DFT results

At the r2SCAN ΔSCF on r2SCAN+rVV10 geometries level, a surface Cu atom (bonded to 9 Cu, and to F of the adsorbate; level with the adsorbate-free surface's top heavy atom; one of 6 alike) beside reacted XeF2 (split into Xe (with no bond to the surface) and 2 × F (on Cu)) on adsorbate-free Cu(111) (θ = 1.14 nm⁻²) (remark: its lab check passed, but had no case like this; other products may be lower) shows a Cu 2p3/2 core-electron binding energy (CEBE) from EF on a scale anchored to one measured line of 932.38 eV, a XPS chemical shift of Cu 2p3/2 from the substrate component of -0.43 eV, a Cu 2p3/2 CLS in the initial-state approximation, relative to the substrate peak of -0.53 eV and a final-state relaxation term in BE(Cu 2p3/2) − BE(substrate Cu 2p3/2) of 0.10 eV.